isolated slab with 8 metal-atom layers built from bulk P42/nmc Hf0.5Zr0.5O2 in the (112) orientation, Miller indices referred to a 3.6 × 3.6 × 5.2 Å cell, alternating Hf and Zr planes, 4 H2O adsorbed per 37 Å² cell on each surface by PBEsol on r2SCAN+rVV10 geometries (remark: not checked against measurements; it may have no barrier to the lower form; only metastable) -> formation energy relative to monoclinic P21/c bulk and gas-phase H2O at 0 K -83.1 meV per cation
gas-phase reaction AlH2(MeCp) → AlH + cyclo[C(CH3)CHCH2CHCH] by PBE0-D3(BJ) (remark: not checked against measurements) -> reaction enthalpy at 298 K 213.8 kJ/mol, reaction entropy at 298 K and 1 bar 143 J/(mol K)
ZnTe in F-43m, coherent twin boundary on (111), a rotation twin by PBEsol on r2SCAN geometries (remark: not checked against measurements) -> planar fault energy 10.4 mJ/m²
the gas-phase dissociative electron attachment e⁻ + MeN=CH2 → CH3NCH⁻ + H, parent molecule: N-methylmethanimine by B2GP-PLYP-D3(BJ)//ωB97X-D3(BJ) (remark: not checked against measurements) -> thermochemical threshold E_th(0 K) 3.57 eV
baddeleyite (ZrO2), Cu_{i} migration, path: the lowest for long-range travel, charge +2 by GGA-PBEsol (remark: a rival form or path lies close; not checked against measurements) -> pressure derivative of the migration barrier, dE_m/dP 4.2 Å³
dissociation of adsorbed Ti(C2H4)I3 into adsorbed TiI3 and C2H4 on the Al-terminated Al3Ti(110) surface by r2SCAN+rVV10//rev-vdW-DF2 (remark: the same calculation in rev-vdW-DF2 missed its lab check; may include the slab's own magnetism; the program warned about an electronic state) -> activation barrier relative to the adsorbed reactant 0.41 eV
Si-I, iron at an interstitial site, total magnetic moment 3 μB for q = +1 and 2 μB for q = 0 by r²SCAN (remark: this level is far from its measurements; such values missed their lab check) -> lattice relaxation energy in charge state +1, starting from the relaxed structure of charge state 0 0.08 eV, electron–phonon coupling strength (Huang–Rhys factor) in charge state +1, from the geometry of charge state 0 3.3, accepting-mode phonon energy ħΩ for charge state +1, along the +1/0 configuration coordinate 24 meV, lattice relaxation energy in charge state 0, starting from the relaxed structure of charge state +1 0.08 eV, electron–phonon coupling strength (Huang–Rhys factor) in charge state 0, from the geometry of charge state +1 3.3, accepting-mode phonon energy ħΩ for charge state 0, along the +1/0 configuration coordinate 25 meV
β-Si3N4, carbon replacing nitrogen adjacent to carbon replacing nitrogen, charge -1, spin 1/2, on the N site with 3 Si at a mean 1.73 Å and the N site with 3 Si at a mean 1.73 Å, about C3h symmetry, nucleus: N with 3 Si at 1.73 to 1.76 Å, 2.94 Å from the atom with the most spin, mean of 6 alike by DD-PBE0 on HSE06 geometries (remark: this charge is never the stable one) -> isotropic hyperfine parameter A_iso of ¹⁴N 1.77 MHz, ¹⁴N dipolar HFCC A_dip (A∥ = A_iso + 2A_dip) 0.42 MHz, ¹⁴N quadrupole coupling constant e²qQ/h -2.30 MHz, Voronoi spin population of the atom 0.006 electrons
Ta at the (21-31) twin boundary in hcp Ru, substituting for Ru 0.2 Å from the boundary plane, one solute atom per 0.93 nm² by r²SCAN (remark: this method missed its lab check) -> solute segregation energy, referenced to a substitutional site in bulk Ru (negative values favour segregation) -0.46 eV
reaction SiH3OC(CH3)(CHC(CH3)(O))* → SiH2OC(CH3)(CHC(CH3)(O))* + H* on Sc/Si-terminated ScSi(010) (axes c < a < b) by rev-vdW-DF2 (remark: it probably has a faster way to split) -> Si–H distance in the transition state, breaking bond 2.83 Å, rigid-slab imaginary frequency at the first-order saddle point, given as a positive number 198 1/cm, net Bader charge of the adsorbate at the transition state -2.36 e, ZPE correction to E_a,fwd -0.10 eV
Pt 2-atom cluster supported on TiN(111) with a complete O layer occupying the next layer of N sites, lowest-energy structure found, unreacted with the surface by GGA-PBEsol (remark: the same calculation in r2SCAN+rVV10 missed its lab check; rests on an intact structure that is metastable against reacting with the surface; an idealized termination) -> energy released per atom when isolated adatoms aggregate into the cluster (positive if exothermic) 0.86 eV, single-atom removal energy, referenced to an isolated adatom on the surface 1.71 eV, per-atom energy with the bulk metal as zero 3.53 eV
Zn/Si co-doped zinc-blende GaN (4.17% Zn and 4.17% Si, as fractions of cation sites), fully relaxed, single Ga44Zn2Si2N48 SQS by r2SCAN+rVV10 -> average QTAIM atomic charge of Ga 1.66 e, average QTAIM atomic charge of Si 3.14 e, average QTAIM atomic charge of Zn 1.11 e, average QTAIM atomic charge of N -1.69 e
gas-phase dissociative ionization e⁻ + InBr3(OMe2) → InBr2(OMe2) + Br⁺ + 2 e⁻ by ωB97M-V//ωB97X-D3(BJ) (remark: not checked against measurements) -> thermochemical threshold E_th(0 K) 15.08 eV
low-density a-InGaZnO4 (ρ = 4.75 g/cm³), O atom (bonded to 2 In and 1 Ga at 1.83 to 2.13 Å), melt-quench model no. 1, without defects by LAK on r2SCAN geometries (remark: such values missed their lab check; a learned potential made the glass) -> C_Q (e²qQ/h) of ¹⁷O 5.44 MHz
zinc-blende SiGe in F-43m, cubic, zinc at an interstitial site, an ordered alloy, charge 0, atom: Zn with 4 Si at 2.47 Å and 6 Ge at 2.82 to 2.84 Å, part of the defect by r2SCAN ΔSCF (remark: such values missed their lab check, which had only other elements; one k-point can split like atoms by about 0.3 eV) -> Zn 2p XPS chemical shift vs. Zn on the Si site (q = -2) 1.45 eV, initial-state Zn 2p binding-energy shift with respect to the Zn_Si defect with charge -2 1.53 eV, final-state contribution to the Zn 2p core-level shift relative to Zn on the Si site in charge state -2 -0.08 eV
gas-phase reaction [ScEt3]2 → 2 ScEt3 by ωB97M(2)//PBE0-D3(BJ) (remark: not checked against measurements) -> 298 K dissociation enthalpy 202.4 kJ/mol
N3≡Ga• dangling bond near the SiO2/Al0.25Ga0.75N polar-face interfaces, 0.6 Å into the Al0.25Ga0.75N from interface 1, the metal face, (0001), of Al0.25Ga0.75N against SiO2, total charge 0, reaction: Ga• + H2O → Ga-OH + H by HISS (remark: one path at one site in one model; the released atom ends up bonded, not free; an end point may not be fully relaxed; may include a change elsewhere in the stack; the reactants have a lower arrangement; not checked against measurements) -> initial-state energy relative to the isolated neutral dangling bond and gas-phase H2O -1.56 eV
an isolated pair of neutral He and Al atoms, lowest electronic state found, classical scattering by the repulsive part of the potential, by centre-of-mass energy by scalar-relativistic PBE0 (remark: not checked against measurements) -> momentum-transport cross section for collisions at 100 eV 1.11 Å², momentum-transport cross section for collisions at 300 eV 0.450 Å², momentum-transport cross section for collisions at 1000 eV 0.133 Å², momentum-transport cross section for collisions at 3000 eV 0.0380 Å²
atomic N adsorbed on Si-terminated MnP-type RhSi(011) (axes b < a < c) by r2SCAN+rVV10//rev-vdW-DF2 (remark: the same calculation in rev-vdW-DF2 missed its lab check) -> formation energy w.r.t. NH3(g) + H2(g) 1.72 eV
clean Ir(111) surface, Zr atom (bonded to 3 N and 5 C) of intact adsorbed ZrCp(NMe2)3, adsorption density 0.98 nm⁻² by PBEsol ΔSCF on r2SCAN+rVV10 geometries (remark: not checked against measurements; at best metastable, as a reacted form is lower; less sure for a transition metal in a compound) -> core-level Zr 3d5/2 binding-energy shift (relative to Zr bonded to 3 N and 5 C in gaseous ZrCp(NMe2)3, after adding the adsorbate-free surface's work function) 0.87 eV
rock-salt Al0.75Sc0.25N doped with 33.3 at.% Ga (cation basis), fully relaxed, single Al20Ga16Sc12N48 SQS by r2SCAN+rVV10 (remark: the same calculation in HSE06 missed its lab check) -> calculated band-gap energy (counting any defect levels) 2.5 eV
Ga-Zn-O in the amorphous phase (Ga:Zn at. ratio 5:1), Ga atom (neighbours O at 1.85, 1.88, 1.89, 1.93 and 2.26 Å; nearest metal Ga at 3.08 Å; 3.48 Å from the defect) at interstitial H (charge +1; as a hydroxyl; nearest metals Ga at 2.3 Å, Ga at 2.4 Å, Zn at 2.4 Å, Ga at 2.7 Å and Ga at 2.8 Å) by r2SCAN ΔSCF (remark: not checked against measurements; a learned potential made the glass; without the cell's charged background, about 0.2 eV higher per unit of positive charge) -> XPS chemical shift ΔE_b of the Ga 2p level relative to its mean in the defect-free film -0.09 eV
isolated neutral Ge–Pb diatomic system, lowest electronic state found, head-on collision, vs. center-of-mass energy by scalar-relativistic MP2 (remark: not checked against measurements; lacks spin-orbit coupling, which matters here) -> closest-approach distance at 1 eV 1.923 Å, closest-approach distance at 3 eV 1.826 Å, closest-approach distance at 10 eV 1.644 Å, closest-approach distance at 30 eV 1.425 Å, closest-approach distance at 100 eV 1.165 Å
aqueous conversion of [Pb(C3H4N2)(OH)(H2O)2]⁺ (seesaw, singlet, ligand bound by 1 ring N, protonated at ring N) to [Pb(C3H4N2)(OH)]⁺ (bent, singlet, ligand bound by 1 ring N, protonated at ring N), balanced by liquid water; ligand, in any protonation state: imidazole by r2SCAN-D4/SMD//B3LYP-D4 with no outer waters (remark: not checked against measurements) -> Gibbs energy change under standard-state conditions at 25 °C 11.2 kJ/mol